Simulation summary

[r2SCAN] a-In-Ga-O (cation ratio In:Ga = 1:2), O atom (bonded to 3 Ga; 3.45 Å from the defect) at interstitial H (charge +1; as a hydroxyl; nearest metals Ga at 2.4 Å, Ga at 2.5 Å, In at 2.6 Å, In at 2.9 Å and In at 3.1 Å) (remark: such values missed their lab check; a learned potential made the glass): quadrupole coupling C_Q of ¹⁷O = 4.55 MHz, field-gradient asymmetry η = 0.41
[HSE06] cubic Y2O3, vacant Y site, charge -2, spin 1/2, on the Y site with 6 O at a mean 2.28 Å, about C1 symmetry, nucleus: Y with 6 O at 2.24 to 2.30 Å, 4.37 Å from the atom with the most spin (remark: this charge is never the stable one; the isotropic part lacks core polarization): principal ⁸⁹Y hyperfine value (smallest in size) = -0.87 MHz, principal ⁸⁹Y hyperfine value (middle in size) = -0.90 MHz, principal ⁸⁹Y hyperfine value (largest in size) = -1.68 MHz